DFT results

PbZnSi₄N₂ (No. 187) by optB88-vdW → N(E) within ~0.2 eV of EF 0.446 states/eV per atom